Computed values

Q: What does PBEsol on HSE06 geometries give for a regular Si-Si bond with added 2 H (charge +2; 0.6 Å into the Si from the interface; nearest its centre are H at 0.7 Å, Si at 1.3 Å and O at 2.2 Å) in a stack of Si(001) with an overlayer of Si4O5N2 (remark: atoms' shifts narrowly missed their lab check; one small model of the interface)?
A: The defect-induced initial-state Si 2p core-level shift for one atom 1.3 Å from the defect center is 0.69 eV, the defect-induced initial-state O 1s core-level shift for one atom 2.2 Å from the defect center is 1.16 eV, the defect-induced initial-state O 1s core-level shift for one atom 2.6 Å from the defect center is 0.94 eV, the initial-state contribution to the defect-induced Si 2p binding-energy shift ΔE_B of an individual atom 2.7 Å from the defect center (algebraically lower of 2 distinct shifts at that distance) is 0.78 eV, the initial-state contribution to the defect-induced Si 2p binding-energy shift ΔE_B of an individual atom 2.7 Å from the defect center (algebraically higher of 2 distinct shifts at that distance) is 1.15 eV and the defect-induced initial-state O 1s core-level shift for one atom 2.9 Å from the defect center is 0.95 eV.

Q: What does PBEsol on HSE06 geometries give for an O vacancy with added H and OH (charge 0; 0.2 Å into the amorphous SiO2 from the Si0.75Ge0.25/SiO2 interface at the channel's upper face; nearest its centre are O at 1.0 Å, H at 1.2 Å and Si at 1.5 Å) in a stack of HfO2/SiO2 on strained Si0.75Ge0.25(001) with the in-plane lattice constant of Si (remark: atoms' shifts narrowly missed their lab check; one small model of the interface; the alloy is an ordered stand-in)?
A: The defect-induced initial-state Si 2p core-level shift for one atom 4.4 Å from the defect center is 0.10 eV, the defect-induced initial-state O 1s core-level shift for one atom 4.7 Å from the defect center is -0.14 eV, the defect-induced initial-state Si 2p core-level shift for one atom 4.7 Å from the defect center is -0.09 eV, the defect-induced initial-state Si 2p core-level shift for one atom 4.8 Å from the defect center is -0.10 eV, the initial-state contribution to the defect-induced Si 2p binding-energy shift ΔE_B of an individual atom 5.2 Å from the defect center (algebraically lower of 2 distinct shifts at that distance) is -0.05 eV and the initial-state contribution to the defect-induced Si 2p binding-energy shift ΔE_B of an individual atom 5.2 Å from the defect center (algebraically higher of 2 distinct shifts at that distance) is 0.01 eV.